DFT results

Calculations on Na2Mn2O3 (P43212) with r2SCAN+U yield a V_zz(Na) of -1.66 ×10²¹ V/m², an asymmetry parameter of the electric field gradient at Na of 0.08, a Na NQCC (absolute value) of 4.17 MHz, a maximum sodium nuclear quadrupole resonance (NQR) frequency of 2.09 MHz, a V_zz(Mn) of -6.20 ×10²¹ V/m² and an asymmetry parameter of the electric field gradient at Mn of 0.78.
With r2SCAN+U+rVV10, we obtain for Be2Cl8CsV (R-3, rhombohedral) a V_zz(Cs) of 8.12 ×10²¹ V/m², an asymmetry parameter of the electric field gradient at Cs of 0.00, a Cs NQCC (absolute value) of 0.674 MHz, a maximum cesium nuclear quadrupole resonance (NQR) frequency of 0.144 MHz, a V_zz(Be) of -0.33 ×10²¹ V/m² and an asymmetry parameter of the electric field gradient at Be of 0.00.
With r2SCAN+rVV10, we obtain for C13H22B2N2Zn (P-1, triclinic) a V_zz(Zn) of -1.71 ×10²¹ V/m², an asymmetry parameter of the electric field gradient at Zn of 0.65, a Zn NQCC (absolute value) of 5.05 MHz and a maximum zinc nuclear quadrupole resonance (NQR) frequency of 1.42 MHz.
With DFT (r2SCAN), we obtain for La2MgRuSr (P4/mmm, tetragonal) a V_zz(La) of 6.46 ×10²¹ V/m², an asymmetry parameter of the electric field gradient at La of 0.78, a La NQCC (absolute value) of 32.2 MHz, a maximum lanthanum nuclear quadrupole resonance (NQR) frequency of 6.45 MHz, a V_zz(Mg) of -3.28 ×10²¹ V/m² and an asymmetry parameter of the electric field gradient at Mg of 0.00.